formula, space group, case, functional, remark, surface energy [J/m²]
LaRhNiP2(100) surface, No. 129, 12.2 Å thick layer, TM, doubtful: it includes the strain energy of another functional's geometry, 1.46
SrHfPd2(110) surface, No. 123, 7.2 Å thick layer, r2SCAN, -, 0.90
GaGe2Sb(110) surface, No. 122, 8.4 Å thick layer, HSE06, doubtful: it includes the strain energy of another functional's geometry, 0.78
Cu2GeS3 (copper germanium sulphide), No. 44, "(100) surface plane, 9.4 Å thick layer", N12, doubtful: it includes the strain energy of another functional's geometry, 0.26